First-principles data

1. Hf–Si–O glass (16.7 at.% Hf, 16.7 at.% Si and 66.7 at.% O), Ga_Si, mean over sites: HSE06 (remark: this method failed its lab check; a learned potential made the glass; the carrier often lies away from the defect) (2−/−) defect level above the top of the valence band 5.41 eV, (2−/−) defect level below the bottom of the conduction band 0.53 eV, (3−/2−) defect level above the top of the valence band 4.54 eV, (3−/2−) defect level below the bottom of the conduction band 1.40 eV
2. Al–Hf–O glass (25 at.% Al, 12.5 at.% Hf and 62.5 at.% O), Ge_Al, mean over sites: HSE06 (remark: this method failed its lab check; a learned potential made the glass) (0/+) defect level above the top of the valence band 4.17 eV, (0/+) defect level below the bottom of the conduction band 1.56 eV, (−/0) defect level above the top of the valence band 3.21 eV, (−/0) defect level below the bottom of the conduction band 2.53 eV, (−/+) defect level above the top of the valence band 3.69 eV, (−/+) defect level below the bottom of the conduction band 2.04 eV